{"formula": "TlIn", "sg": "R-3m, no. 166", "case": "Cd_Tl, 25% Cd-doped", "xc": "WC", "density of states within about 0.4 eV of the Fermi level [states/eV per atom]": 0.470}
{"formula": "Hf2TiNb3N6", "sg": "P3m1, no. 156", "case": "O_N (site 3 of 6), 4.17% O-doped", "xc": "PBE", "density of states within about 0.4 eV of the Fermi level [states/eV per atom]": 0.326}
{"formula": "CdMg4SeTe4", "sg": "R-3m, no. 166", "xc": "LDA", "density of states within about 0.4 eV of the Fermi level [states/eV per atom]": 0.170}
{"formula": "W5MoN6", "sg": "Pmm2, no. 25", "xc": "PBE", "density of states within about 0.4 eV of the Fermi level [states/eV per atom]": 0.495}
{"formula": "WC-type MoC", "xc": "SCAN", "density of states within about 0.4 eV of the Fermi level [states/eV per atom]": 0.204}
{"formula": "B2 ScAl", "sg": "Pm-3m", "xc": "r2SCAN", "density of states within about 0.4 eV of the Fermi level [states/eV per atom]": 0.449}
{"formula": "MoSiC2", "sg": "P-4m2, no. 115", "case": "Ga_Mo, site fraction 1/8", "xc": "PBEsol", "density of states within about 0.4 eV of the Fermi level [states/eV per atom]": 0.584}
{"formula": "Hf3Se4Te2", "sg": "P-3m1, no. 164", "case": "As_Te, site fraction 1/8", "xc": "LDA", "density of states within about 0.4 eV of the Fermi level [states/eV per atom]": 0.223}
{"formula": "PtCuAl3", "sg": "P3m1, no. 156", "case": "(0001) biaxial strain, ε∥ = +2%", "xc": "PBE", "density of states within about 0.4 eV of the Fermi level [states/eV per atom]": 0.244}
{"formula": "MgGeNSb", "sg": "P3m1, no. 156", "xc": "LDA", "density of states within about 0.4 eV of the Fermi level [states/eV per atom]": 0.106}
{"formula": "SmScCo4", "sg": "F-43m", "xc": "PBEsol", "remark": "doubtful", "density of states within about 0.4 eV of the Fermi level [states/eV per atom]": 1.939, "spin polarisation near the Fermi level [%]": 73.17, "largest spin moment on one atom [μB]": 5.418}
{"formula": "HfCoSi", "sg": "Imm2, no. 44", "case": "-0.75% biaxial strain in the (110) plane, indexed on the ordered cell", "xc": "vdW-DF-C09", "remark": "doubtful", "density of states within about 0.4 eV of the Fermi level [states/eV per atom]": 1.123, "spin polarisation near the Fermi level [%]": -12.53}